Computed values

formula	symmetry	case	theory	result
ZrTiSi2	No. 47	-	GGA-PBEsol	volume 15.8 Å³ per atom
Hf4S5Te3	No. 6	-	PBE+D3(BJ)	volume 24.6 Å³ per atom
Fe2Co7Pt	No. 156	-	EAM (force field)	lowest optical phonon at the zone centre (negative if imaginary) 35.21 cm⁻¹
Co2PtNiSi4	No. 6	same cell size and shape as Ir2PtNiSi4	r²SCAN	density of states within about 0.2 eV of the Fermi level 0.255 states/eV per atom
double perovskite Cs2AgAsCl6	-	-	GGA-PBE	static permittivity 17.9
Li8HfO6	No. 148	-	GGA-PBEsol	volume 8.7 Å³ per atom
alpha-Ta5Si3	I4/mcm	-0.8% biaxial strain in the (001) plane	r²SCAN	density of states within about 0.4 eV of the Fermi level 0.351 states/eV per atom; energy relative to the unstrained cell 2.974 meV/atom; mean in-plane stress, positive in tension -3.725 GPa
LuBiAl2O6	No. 225	at 3 GPa	PBE+D3(BJ)	volume 10.0 Å³ per atom
Zn2SnSiO6	No. 146	-	rigid-ion Morse (force field)	bulk modulus 218 GPa
stannite-type copper manganese tin sulfide	-	uniaxial strain ε = -1.5% along [100]	MACE-MPA-0 (machine-learned potential)	energy relative to the unstrained cell 0.447 meV/atom; uniaxial stress, positive in tension -0.452 GPa
rutile-type silica	-	under +1.5% shear between [110] and [001]	GGA-PBEsol	energy relative to the unstrained cell 1.326 meV/atom; shear stress 3.622 GPa
V2AgF8	P21/c	-	PBE+U	net moment 0.27 μB per atom